thermal ALD of Rh on Rh(211) from Rh(CH2CHCH2)3, then N2H4, doses: 10 Pa for 2 s then 100 Pa for 10 s, with 5 s purges by a mean-field microkinetic model on optB88-vdW//rev-vdW-DF2 (worse than guessing on published processes) (remark: this model missed its lab check; every site acts as a step edge in the model; the precursor already loosens a ligand as it lands; the model has no sink for the precursor's carbon, so any that stays limits growth; the window has gaps) => minimum temperature of the ALD window, scanned from 50 to 400 °C 250 °C
InEt3 adsorbed on bare wurtzite ZnO(10-10), molecular adsorption, coverage 0.75 nm⁻² by rev-vdW-DF2//r2SCAN+rVV10 (remark: not checked against measurements; partly dissociated, with a bond stretched by over 18%; at best metastable, as a reacted form is lower in r2SCAN+rVV10) => ΔE_ads (negative means binding) -1.90 eV
reaction Co(iPr-amd)2* + H* → Co(iPr-amd)* + HiPr-amd* on Al/Co-terminated CoAl(110), HiPr-amd: N,N'-diisopropylacetamidine, iPr-amd: N,N'-diisopropylacetamidinate by optB88-vdW//rev-vdW-DF2 (remark: this method puts whole depositions too far uphill; the program warned about an electronic state) => ΔrE for separately adsorbed species -0.43 eV
bare TiN(100), reaction [C5H7O2]* + Ru(EtCp)2 → EtCp* + [C5H7O2]Ru(EtCp)* (Ru(EtCp)2 = bis(ethylcyclopentadienyl)ruthenium) at a full inhibitor layer of acetylacetone (enol) (bound by Hacac → C5H7O2* + ½ H2; 3.4 per nm²), 1.78 nm² cell, gas at 10 Pa by transition-state theory on rev-vdW-DF2//r2SCAN+rVV10 (remark: not checked against measurements; a structure isn't fully relaxed; a surface atom is drawn up, over an unknown barrier; from a constrained structure, not a true saddle; its electronic state is in doubt; with estimated vibrations) => Arrhenius Ea of the reaction from the adsorbed state at 250 °C 7.94 eV, log10 of the forward rate constant from the adsorbed state (s⁻¹) at 250 °C -63.0, log10 of the reaction probability per surface collision at 250 °C -77.2